{"compound": "clean Ge(100)-p(2×2) with buckled dimers vs. amorphous SiO₂ with 4.1 OH/nm²", "system": "initial uptake of PCl3 with no inhibitor, p_precursor = 10 Pa", "method": "transition-state theory on HSE06-D3(BJ)//r²SCAN+rVV10 (no better than guessing on published processes)", "remark": "r2SCAN+rVV10 missed its lab check on sticking probabilities; first steps on ideal surfaces, not a film's selectivity; one patch of a glass that a learned potential made; the slab has a lower form; this approach missed its lab check on selectivity; uptake on bare Ge may be too low", "log10 of the uptake rate on bare Ge over that on SiO2 (400 °C)": 10.9}